Computed values

When a Ru interstitial defect (Ru(i)) in 4H-SiC (4H polytype, charge +1, spin 1/2, about Cs symmetry, nucleus: C with 4 Si at 1.86 to 1.98 Å and 1 Ru at 2.35 Å, 2.35 Å from the atom with the most spin) is calculated with HSE (remark: rough, as it's sensitive to the k-mesh), the ¹³C hyperfine tensor eigenvalue with the smallest absolute value is 28.2 MHz, the A(¹³C) principal value (second largest in magnitude) is 28.8 MHz, the largest-magnitude principal value of the ¹³C hyperfine tensor is 45.4 MHz and the core-polarization contribution to the ¹³C isotropic hyperfine coupling constant is -4.38 MHz.